DFT-r2SCAN gives KPd2Si2 (space group I4/mmm) a magnetic moment of 0.00 μB per atom.